First-principles data

When an N dangling bond (backed by two Si and one Al) with Se in place of the N (charge 0; 1.4 Å into the amorphous Si3N4 from the interface at the metal face (0001) of Al0.25Ga0.75N; nearest its centre are Se at 0.0 Å, Si at 2.3 Å and Si at 2.3 Å) in a stack of Al₀.₂₅Ga₀.₇₅N capped with Si₃N₄ on its polar surfaces is calculated with PBEsol on HSE06 geometries (remark: atoms' shifts narrowly missed their lab check; one small model of the interface), the initial-state N 1s binding-energy shift caused by the defect (one atom 3.2 Å from the defect's centre) is 0.05 eV, the initial-state N 1s binding-energy shift caused by the defect (one atom 3.3 Å from the defect's centre, the lower in value of 2 sorts there) is 0.06 eV, the initial-state N 1s binding-energy shift caused by the defect (one atom 3.3 Å from the defect's centre, the higher in value of 2 sorts there) is 0.12 eV, the initial-state Si 2p binding-energy shift caused by the defect (one atom 3.3 Å from the defect's centre) is 0.16 eV, the initial-state N 1s binding-energy shift caused by the defect (one atom 3.4 Å from the defect's centre, the lower in value of 2 sorts there) is -0.12 eV and the initial-state N 1s binding-energy shift caused by the defect (one atom 3.4 Å from the defect's centre, the higher in value of 2 sorts there) is 0.04 eV.